Simulation summary

Compound  Functional  Remark  Heat of formation [eV per atom]
α-Ti₃C₂Si  AM05  doubtful: it includes the strain energy of another functional's geometry  -0.92